crystal	symmetry	system	method	remark	result
gaseous Ta(OEt)3	-	name: triethoxotantalum	PBE0-D3(BJ)//ωB97X-D3(BJ)	not checked against measurements	IE_v 5.55 eV; adiabatic ionization energy 5.43 eV
one Ta dopant at a first-layer Rh lattice site of the Rh(111) slab	-	-	rev-vdW-DF2	-	vertical position of Ta above the clean surface's outermost atoms 0.01 Å; shift of Ta from its lattice site 0.01 Å; Ta–Rh nearest-neighbour distance 2.64 Å; q_Bader(Ta) 1.34 e; maximal displacement magnitude among host atoms 0.03 Å
a single Ru adatom at an A step (with a square microfacet) of Cu(111)	-	-	r2SCAN+rVV10	this method missed its lab check on barriers; the adatom is metastable, as it's lower once it enters or rearranges the surface	hopping activation energy on the upper side of the step, on the terrace 0.051 eV; ledge diffusion barrier, hopping at the foot of the step 0.369 eV; energy barrier for an adatom at the upper step edge to hop down to the lower terrace 0.863 eV; ΔEES for the hopping mechanism, ETS(descent) − ETS(terrace) 0.840 eV; Eex for descent of the step (from the upper edge) 0.144 eV; ES barrier for descent by exchange, E_saddle(step) − E_saddle(terrace) 0.121 eV
beta-carborundum	-	iron interstitial, uncharged, 2 unpaired e⁻	HSE06	from a small supercell, whose images affect the defect strongly	smallest eigenvalue of the on-site force-constant matrix of Fe 18.3 eV/Å²; intermediate principal value of the onsite force-constant tensor Φii of the iron atom 23.0 eV/Å²; Fe self-force constant along the stiffest principal axis 23.0 eV/Å²
aqueous Si-C bond breaking with water as the reactant (Si(CH2SiH3)F2-CH2SiH3 cluster for SiC or SiCO)	-	pure water, 3 explicit water molecules added, direct reaction, no adduct formed	ωB97M-V/C-PCM//B3LYP-D4	this method missed its lab check	Gibbs free energy barrier at 25 °C (largest rise from the reactants or any preceding minimum) 176.1 kJ mol⁻¹; per-bond log10 TST rate (rate in s⁻¹) in water alone at T = 25 °C -18.1
divanadium nitride	#162	aluminum-for-nitrogen substitution, most stable of the symmetry-inequivalent sites	PBEsol on r2SCAN geometries	not checked against measurements	E_sol(Al) vs. bulk Al and N2 7.51 eV
polar orthorhombic (Pca21) HfO2 with Ga on 12.5% of the cation sites and Ta on 12.5% of the cation sites	-	no applied stress, random alloy modelled by one Hf24Ga4Ta4O64 SQS, single-domain, axis convention: 1 the longest axis, 3 parallel to P on the fluorite-referenced branch	LDA	not checked against measurements; uncertain, as one strain is very soft; functionals disagree widely	piezoelectric charge constant d33 -2.2 pm/V
gallium mononitride	-	germanium-for-nitrogen substitution, charge 0, spin 1/2, about C1 symmetry, nucleus: Ga with 3 N at 1.91 to 1.93 Å and 1 Ge at 2.33 Å, 2.33 Å from the atom with the most spin	DD-PBE0 on HSE06 geometries	the isotropic part lacks core polarization	Fermi contact term for ⁶⁹Ga 205 MHz; anisotropic part (A∥ − a_iso)/2 of the ⁶⁹Ga hyperfine interaction 63.6 MHz
tetragonal (P42/nmc) Hf0.5Zr0.5O2 doped with 6.25 at.% Ti (cation basis)	-	epitaxially strained to the (001) plane of the polar phase at +1% biaxial strain, in its own lowest-energy orientation, single Hf15Zr15Ti2O64 SQS	HSE06 on r2SCAN+rVV10 geometries	not checked against measurements; the tetragonal cell is distorted, and is tetragonal only on average	calculated bandgap (counting any defect levels) 5.21 eV
reaction Ir(acac)(CO)2* → Ir(acac)(CO)* + CO* on Ir(211)	-	acac: acetylacetonate	rev-vdW-DF2	this method puts whole depositions too far uphill	ΔE of reaction with adsorbates at infinite separation -0.58 eV
the gas-phase dissociative electron attachment e⁻ + SiMe2(OH)2 → SiMe2(OH) + OH⁻	-	-	CCSD(T)//ωB97X-D3(BJ)	not checked against measurements	thermochemical threshold Eth(0 K) 4.00 eV
Gd-substituted rutile TiO2 (16-f.u. supercell, 2 Gd_Ti, 1 oxygen vacancy)	-	minimum-energy configuration among those examined, no residual stress, sp. gr. P1, rutile parent-cell axes (a ≤ b)	r2SCAN+rVV10	not checked against measurements; the rutile cell is partly reconstructed; the rutile cell can't hold a distortion that may lower it	length of lattice vector a 4.636 Å; b 4.663 Å; c 3.057 Å; V/f.u. 32.99 Å³; max. cell-angle deviation from 90° 3.2 °
monoclinic Hf0.5Zr0.5O2 (P21/c) alloyed with Sn at 6.25% of the metal sites	-	epitaxially strained to the (001) plane of the polar phase at -2% biaxial strain, in its own lowest-energy orientation, single Hf15Zr15Sn2O64 SQS	GGA-PBEsol	not checked against measurements	shortest axis of the pseudocubic unit cell 4.932 Å; bpc (apc ≤ bpc ≤ cpc) 5.143 Å; longest pseudocubic lattice constant 5.361 Å
the reaction Rh(C2H4)2Cp(g) + AlI3(g) + 1/2 H2(g) → RhAl(s) + CpH(g) + 2 C2H4(g) + 3/2 I2(g)	-	-	optB88-vdW//rev-vdW-DF2	this method missed its lab check, putting depositions too far uphill	electronic energy change of the reaction, ΔE 0.98 eV; ΔG_rxn (200 °C, each gas at 1 bar) -0.43 eV; ΔG_rxn (300 °C, each gas at 1 bar) -0.71 eV; ΔG_rxn (400 °C, each gas at 1 bar) -0.99 eV
H2 adsorbate on Al3Ti(110), Al-terminated	-	-	rev-vdW-DF2	-	change in zero-point energy upon adsorption 0.03 eV; adsorbate net charge from Bader charge analysis -0.02 e; adsorbate-induced work function change, one adsorbate per 1.4 nm² -0.02 eV; wavenumber of the stiffest harmonic adsorbate mode 4261 1/cm
bare TiN(100)	-	reaction [C5H7O2]* + Hf(NMe2)4 → NMe2* + [C5H7O2]Hf(NMe2)3* (Hf(NMe2)4 = tetrakis(dimethylamido)hafnium) at a full inhibitor layer of acetylacetone (enol) (bound by Hacac → C5H7O2* + ½ H2; 3.4 per nm²), 1.78 nm² cell, gas at 10 Pa	transition-state theory on optB88-vdW//r2SCAN+rVV10	not checked against measurements; from a constrained structure, not a true saddle; its electronic state is in doubt; the final products' energy is unknown; with estimated vibrations	common logarithm of the net per-site reaction rate in s⁻¹ at 150 °C, competition from other reactions ignored -41.6; common logarithm of the net per-site reaction rate in s⁻¹ at 250 °C, competition from other reactions ignored -35.1; common logarithm of the net per-site reaction rate in s⁻¹ at 350 °C, competition from other reactions ignored -30.6
a-Al2O3 with an OH site density of 7.2 sites/nm²	-	reaction [C2H3O2]* + Mo(MeCp)(CO)2(NO) → [C2H3O2]Mo(MeCp)(CO)(NO)* + CO (Mo(MeCp)(CO)2(NO) = dicarbonyl(methylcyclopentadienyl)(nitrosyl)molybdenum) at a full inhibitor layer of acetic acid (bound by AcOH + OH* → C2H3O2* + H2O; 5.4 per nm²), A = 1.11 nm², P = 10 Pa	transition-state theory on ωB97M-V//r2SCAN+rVV10	not checked against measurements; from a constrained structure, not a true saddle; one patch of a glass that a learned potential made; the reference layer relaxed to a lower form; the slab has a lower form; with estimated vibrations	Arrhenius activation energy of the surface reaction starting from the adsorbed state at 250 °C 1.48 eV; log10 of the rate constant from the adsorbed state in s⁻¹ at 250 °C -2.5; log10 of the backward rate constant (s⁻¹) at 250 °C 7.1; log10 of the reactive sticking probability at 250 °C -14.1
amorphous In-Ga-Zn oxide (In:Ga:Zn = 1:2:1)	-	O atom (bonded to 1 In and 2 Ga; to 2 In and 2 Ga without the defect; 2.70 Å from the defect) at interstitial H (charge -1; as a hydroxyl; nearest metals Ga at 2.3 Å, In at 2.5 Å, Ga at 2.6 Å, In at 2.8 Å and Ga at 2.9 Å)	HSE06 on r2SCAN geometries	such values missed their lab check; a learned potential made the glass; it may ionize in a larger cell; metals trap two of the electrons, and in HSE06 such forms are almost never as stable as charge +1; includes a lasting rearrangement of the glass	¹⁷O C_Q 5.38 MHz
a-SiO2 terminated by OH at an areal density of 4.1 nm⁻²	-	band of the Si-C stretch of CH3 bonded to Si (mixed with the motion of the slab's own bonds; one mode per cell) at the reacting site after the step O-H* + SiMe3Cl → O-SiMe3* + HCl, cell area 1.5 nm²	r2SCAN+rVV10	such values missed their lab check in r2SCAN+rVV10; one small patch, and a learned potential made the glass; the product may have lower forms; less sure, as it couples to atoms that were held	ν̃_harm 703 1/cm
otherwise clean Si(001)-2×1, with its top two layers of Ge	-	reaction Cl* + H* → HCl(g) (recombinative desorption) at the two atoms of one dimer (Ge-Cl and Ge-H), 2.36 nm² surface cell	rev-vdW-DF2//r2SCAN+rVV10	not checked against measurements	ΔE to the non-interacting products (reaction energy) 1.57 eV; energy of reaction to the adsorbed products (desorption not included) 1.31 eV; E_des (product) 0.26 eV
InGaZnO4	P2/m	Si on Ga's site next to Zn on Ga's site, Ga and Zn ordered in rows, charge +1, spin 1/2, about C1 symmetry, nucleus: O with 2 Ga at 1.91 to 2.14 Å and 2 Zn at 1.98 to 2.01 Å, 2.64 Å from the atom with the most spin	HSE06	-	net p-electron spin within the atom's projector augmented-wave sphere 0.057 electrons
otherwise hydrogen-covered silicon (001)-(2×1) surface	-	reaction H2O(g) → OH* + H* (dissociative adsorption) at the two atoms of one dimer (bare Si and bare Si), 2.36 nm² surface cell	RPBE//r2SCAN+rVV10	not checked against measurements	adsorption energy prior to reaction, negative for binding -0.35 eV; reaction energy ΔE, separated reactants → product -2.22 eV
(Li, Zr) co-doped layered hexagonal GaN with 2.08% Li and 4.17% Zr on the cation sites, layers held flat	-	fully relaxed, single Ga45Zr2LiN48 SQS	r2SCAN+rVV10	-	mean Bader charge on Ga atoms 1.70 e; mean Bader charge on Zr atoms 2.33 e; mean Bader charge on Li atoms 0.88 e; mean Bader charge on N atoms -1.71 e
a-HfO2 with an OH site density of 6.7 sites/nm²	-	(benzene)(1,3-cyclohexadiene)ruthenium adsorbed, 1.19 nm² supercell	r2SCAN+rVV10	one patch of a glass that a learned potential made	μ_cell(after adsorption) − μ_cell(before adsorption), positive for the positive end outward 0.05 e Å; ZPVE contribution to the adsorption energy 0.02 eV; entropy change on adsorption (harmonic approximation, 250 °C, 1 bar) -187 J/(mol K)
the gas-phase reaction TeMe(CF3) → TeMe + CF3	-	-	a collision-limit estimate on PBE0-D3(BJ)	not checked against measurements; spin-orbit coupling is treated only roughly	maximum possible log10 k∞ at 200 °C, k∞ in s⁻¹ -4.7; maximum possible log10 k∞ at 300 °C, k∞ in s⁻¹ -0.8; maximum possible log10 k∞ at 400 °C, k∞ in s⁻¹ 2.0
gas-phase dissociation SiPhF3 → SiF3 + Ph	-	-	PBE0-D3(BJ)//ωB97X-D3(BJ)	not checked against measurements	0 K bond dissociation energy 4.53 eV
I1 Pd1 Te1	#131	cell and coordinates from the r²SCAN meta-GGA	r²SCAN	without dispersion, so weakly bound layers or chains may lie too far apart	⟨vF⟩ 8.78 ×10⁵ m/s
gas-phase reaction SnMe3(OiPr) → SnMe3 + OiPr	-	-	a collision-limit estimate on ωB97M-V//PBE0-D3(BJ)	not checked against measurements	maximum possible log10 k∞ at 200 °C, k∞ in s⁻¹ -19.3; maximum possible log10 k∞ at 300 °C, k∞ in s⁻¹ -12.5; maximum possible log10 k∞ at 400 °C, k∞ in s⁻¹ -7.8
a single Nb adatom on Co(0001)	-	-	RPBE	-	d_min(adatom–Co) at the saddle point of the lowest-energy hopping path 2.23 Å; height above the topmost atom of the clean surface at the saddle point of the lowest-barrier hop 1.75 Å; atoms-in-molecules (AIM) charge at the saddle point of the minimum-barrier hop 0.68 e; magnitude of the adatom's Hirshfeld spin moment at the transition state of the lowest-barrier hop 1.08 μB
fluorine diffusion in bulk body-centered cubic tungsten	-	-	RPBE	the same calculation in r2SCAN missed its lab check	excess energy of F on a substitutional site over the most favorable F configuration there 0.00 eV; E(F_i) − E(most stable F state there) 0.81 eV
the gas-phase dissociative electron attachment e⁻ + SnMe3Br → SnMe2Br⁻ + CH3	-	-	r2SCAN-D4//ωB97X-D3(BJ)	not checked against measurements	thermochemical threshold Eth(0 K) 0.35 eV
molybdenite (moly disulfide)	#194	phosphorus–oxygen complex (P_S–O_S), 2H polytype, at the measured lattice, charge -1, atom: Mo with 1 O at 2.06 Å, 4 S at 2.39 to 2.42 Å and 1 P at 2.44 Å, 2.1 Å from the defect	HSE06 ΔSCF on r2SCAN geometries	such values missed their lab check, which had only other elements	change in molybdenum 3d binding energy from its perfect-crystal value -0.49 eV